Calculated properties

silicon (Fd-3m, No. 227), (111) cleavage through a layer of substitutional P on Si sites, 7.8 P per nm² or 1 per primitive cell of the plane, neutral cell, cut between atomic planes 2.36 Å apart, with P in the crystal before cleaving / r2SCAN (remark: estimated from the stress that remains) / dilation normal to the plane of the sheet: -0.44 angstrom